With DFT (LDA), we obtain for Be and Hf co-doped wurtzite AlN (8.33% and 8.33% of cation sites, respectively) (zero stress, one Al40Be4Hf4N48 special quasirandom structure (SQS), single-domain) (remark: not checked against measurements) a piezoelectric coefficient e33 of 2.17 C m⁻², a piezoelectric coefficient e31 of -0.73 C m⁻², a piezoelectric coefficient e15 of -0.32 C m⁻² and an e31,eff of a substrate-clamped thin film of -1.65 C m⁻².

Calculations on the gas-phase dissociative ionization e⁻ + GaMe2(OMe) → GaMe2 + OCH3⁺ (rearranged) + 2 e⁻ with r2SCAN-D4//ωB97X-D3(BJ) (remark: not checked against measurements) yield a thermochemical threshold at 0 K of 11.29 eV.

Calculations on the gas-phase dissociative ionization e⁻ + Rh(Me-amd)(CO) → Rh(Me-amd)⁺ + CO + 2 e⁻ (Me-amd: N,N'-dimethylacetamidinato) with B2GP-PLYP-D3(BJ)//ωB97X-D3(BJ) (remark: not checked against measurements) yield a thermochemical threshold at 0 K of 8.97 eV.

Calculations on the initial uptake of bis(ethylbenzene)molybdenum after the inhibitor butanal (100 Pa; a full layer wherever it stays) on uncovered TiN(100) compared with amorphous SiO2 having an OH density of 4.1 nm⁻² (precursor pressure at the surface 10 Pa) with transition-state theory on rev-vdW-DF2//r2SCAN+rVV10 (no better than guessing on published processes) (remark: this method missed its lab check on sticking probabilities; first steps on ideal surfaces, not a film's selectivity; one patch of a glass that a learned potential made; the limits are for a further step that takes 1 s or no time; the slab has a lower form; this approach missed its lab check on selectivity; uptake on SiO2 is rough; uptake on TiN(100) is rough) yield a lower bound on log₁₀(r_TiN(100)/r_SiO2) at 150 °C of -50.8, a lower bound on log₁₀(r_TiN(100)/r_SiO2) at 250 °C of -41.1, a lower bound on log₁₀(r_TiN(100)/r_SiO2) at 350 °C of -34.5, an upper bound on log10(r_TiN(100)/r_SiO2) at 150 °C of -48.5, an upper bound on log10(r_TiN(100)/r_SiO2) at 250 °C of -36.6 and an upper bound on log10(r_TiN(100)/r_SiO2) at 350 °C of -28.5.